DFT results

We ran GGA-PBEsol on the (001) surface of Li4PH in I41/a (12.1 Å film) and found that its calculated Eg (direct) is 1.446 eV.
When Si₅C₂Ge₃ in Imm2, No. 44 is calculated with GGA-PBEsol, the density of states within about 0.2 eV of the Fermi energy is 0.106 states/eV per atom.
When an isolated sheet of β-PbO (4-layer) is calculated with r2SCAN+rVV10, the valence band maximum below the vacuum level is 4.99 eV.
When the KO₄Br(001) surface in I4₁/a, No. 88 (d_slab = 13.0 Å) is calculated with RPBE, the valence band maximum below the vacuum level is 7.18 eV.